Calculated properties

We ran DFT (r2SCAN) on tetragonal Ba2Zn2GeSi (No. 99) and found that its calculated band gap is 0.00 eV.

Measurements on MnPO4 (phase not stated) find a Curie-Weiss temperature of -53 K. We ran r2SCAN+U on monoclinic manganese(III) phosphate (No. 15) and found that its Neel temperature is 11 K, its mean field temperature is 25 K and its Curie Weiss temperature is -13 K.

When rhombohedral BaRhIr2Ga4 (No. 166) is calculated with DFT (r2SCAN), the electrons per atom (filled shells, Ba 5p) is 5.9, the band centre from the Fermi level (filled shells, Ba 5p) is -13.59 eV, the electrons per atom (filled shells, Rh 4d) is 8.4, the band centre from the Fermi level (filled shells, Rh 4d) is -2.86 eV, the electrons per atom (filled shells, Ir 5d) is 8.1 and the band centre from the Fermi level (filled shells, Ir 5d) is -2.70 eV.

We ran r2SCAN+rVV10 on tetragonal La4Sb2Te (No. 122) and found that its reflectance (450 nm) is 32 %, its reflectance (550 nm) is 25 %, its reflectance (633 nm) is 27 % and its reflectance (650 nm) is 33 %.